compound & space group & system & functional & result \\
\hline
Li$_{4}$In$_{2}$Al$_{2}$Se$_{3}$S$_{5}$ & No. 1 & (100)-plane biaxial strain: -0.5% & PBEsol+D3 & calculated minimum direct band gap 2.625 eV \\
In3Al2B3P8 & P222 & - & M08-HX & calculated minimum direct band gap 3.143 eV \\
GeSi$_{5}$ & No. 42 & - & GW (G0W0 from r2SCAN) & calculated minimum direct band gap 0.812 eV \\
MgGa$_{2}$O$_{4}$ (magnesium gallium oxide) & No. 62 & - & M05 & calculated minimum direct band gap 5.838 eV \\
tetragonal CaWO$_{4}$ & - & - & evGW0@r2SCAN & calculated minimum direct band gap 6.634 eV \\
Ga5Al2As5Sb2 & R3m & - & hybrid DFT (HSE06) & calculated minimum direct band gap 0.404 eV \\
TiNiPb intermetallic & No. 216 & at the lattice parameters of TiPtPb & r2SCAN0 & calculated minimum direct band gap 2.078 eV; maximum site-projected spin moment 0.000 Bohr magnetons \\
Hg2Zn4SeTe5 & P3m1 & - & HSE12s & calculated minimum direct band gap 0.678 eV \\